Calculated properties

crystal	case	functional	remark	electric quadrupole interaction constant C_Q(⁶⁷Zn) [MHz]	EFG tensor asymmetry
amorphous Ga-Zn mixed oxide with a molar Ga-to-Zn ratio of 1:5	Zn atom (bonded to 4 O; 3.08 Å from the defect) at an O vacancy holding one H (charge +1; as H on metal; the missing O was bonded to 4 Zn; nearest metals Zn at 1.9 Å, Zn at 2.0 Å, Zn at 2.0 Å, Zn at 2.4 Å and Zn at 3.1 Å)	DFT (r2SCAN)	such values missed their lab check; a learned potential made the glass	-17.9	0.89